Calculated properties

Mn3Te8V, atomically thin sheet | r2SCAN+rVV10 | maximum local spin moment: 3.640 μ_B
theta-alumina, Re(Al) defect (4-fold site), with 12.5% rhenium | r2SCAN (remark: doubtful: two programs disagree under PBEsol) | maximum local spin moment: 1.107 μ_B
triclinic CaClI5RbV [P1, no. 1] | HSE06 | maximum local spin moment: 1.978 μ_B
hexagonal rubidium nickel tribromide(11-20) slab [P6_3/mmc, no. 194], thickness t = 14.5 Å | HSE06 (remark: not the ground state) | maximum local spin moment: 1.647 μ_B
triclinic AgBr3Cl3CsRu [P1, no. 1] | r2SCAN (remark: doubtful: the cells may be in different spin or electronic states, so their differences needn't come from the stated change) | maximum local spin moment: 1.272 μ_B
tetragonal PbTiO3 [P4mm], Sb substituting for Pb, 1 in 8 | r2SCAN+rVV10 | maximum local spin moment: 0.123 μ_B
rhombohedral potassium hexafluoroiridate(V) [R-3m, no. 166] | HSE06 | maximum local spin moment: 1.124 μ_B
Ti6Co7 [R-3m], (10-11) surface, 12.1 Å film | r2SCAN (remark: doubtful: two programs disagree under PBEsol) | maximum local spin moment: 1.807 μ_B
ZrTiSe2Te2, Sc substituting for Zr in a sheet, 1 in 12 | PBEsol | maximum local spin moment: 0.087 μ_B
monoclinic Cs4O4Ru(010) slab [C2/m, no. 12], thickness t = 9.9 Å | r2SCAN | maximum local spin moment: 1.147 μ_B
cubic Mn7O12Y [Im-3, no. 204] | HSE12 (remark: not the ground state) | maximum local spin moment: 3.707 μ_B
monoclinic LiMn3NaTe4 [Cm, no. 8] | rev-vdW-DF2 | maximum local spin moment: 4.202 μ_B
monoclinic BaCrCuS2Te [P2_1/m, no. 11] | r2SCAN+rVV10 | maximum local spin moment: 3.092 μ_B
iron metagermanate clinopyroxene(001) slab, thickness t = 10.0 Å | r2SCAN | maximum local spin moment: 3.541 μ_B
triclinic CrO5PZn [P-1, no. 2] | r2SCAN+rVV10 | maximum local spin moment: 2.473 μ_B
tetragonal Ag2Ba2NiO2Se2 [I4/mmm, no. 139], Sb(Se) defect, sublattice concentration 1/8 | r2SCAN | maximum local spin moment: 1.571 μ_B
gamma-copper molybdate, In(Cu) defect (site 2 of 3), sublattice concentration 1/6 | r2SCAN | maximum local spin moment: 0.619 μ_B
Cd5ZnS5Te [P3m1], neutral Cd vacancy (site 5 of 5), 36-atom cell | LDA | maximum local spin moment: 0.000 μ_B
hexagonal GaLa3MnS7 [P6_3, no. 173] | r2SCAN (remark: not the ground state) | maximum local spin moment: 4.404 μ_B
orthorhombic CuMgO4Pd [Imma, no. 74] | r2SCAN | maximum local spin moment: 0.675 μ_B
MnHgTe2 [R-3m], (11-20) surface, 7.6 Å film | HSEsol | maximum local spin moment: 4.207 μ_B
monoclinic CaCs2Se2 [C2/c, no. 15], P(Se) defect, sublattice concentration 1/12 | PBEsol (remark: doubtful: two programs disagree under PBEsol) | maximum local spin moment: 0.558 μ_B
CuO6RhSr2, (100) thin film, thickness ≈ 10 Å, C substituted for the outermost O | PBEsol | maximum local spin moment: 0.934 μ_B
1:2 ordered perovskite barium magnesium tantalate, Mo(Ta) defect, sublattice concentration 1/6 | MVS (remark: doubtful: differences from other cells or methods may come from unequal k-meshes, smearings or other settings) | maximum local spin moment: 0.776 μ_B
MgZrNb2O8 [P2], neutral O vacancy (site 3 of 4), 48-atom cell | r2SCAN | maximum local spin moment: 0.419 μ_B
AgCu8Pt3, (001) thin film, t_film ≈ 13 Å, surface ∥ parent {111}_cubic, outermost Cu → Ni | HSE06 (remark: doubtful) | maximum local spin moment: 1.002 μ_B
monoclinic Co3In2O8(110) slab [C2/m, no. 12], thickness t = 4.9 Å | HISS | maximum local spin moment: 2.295 μ_B
monoclinic F4MgMn [C2/c, no. 15] | PBEsol | maximum local spin moment: 4.358 μ_B
LiBH4 [Ama2], neutral Li vacancy, 48-atom cell | r2SCAN | maximum local spin moment: 0.040 μ_B
Cu2NiO3 [Pmmn], (010) surface, 9.3 Å film | LDA (remark: not the ground state; doubtful) | maximum local spin moment: 0.038 μ_B
monoclinic KO3Ru(010) slab [P2_1/c, no. 14], thickness t = 8.2 Å | r2SCAN | maximum local spin moment: 0.472 μ_B
trigonal Cl6KLiMn [P312, no. 149] | r2SCAN+rVV10 | maximum local spin moment: 2.994 μ_B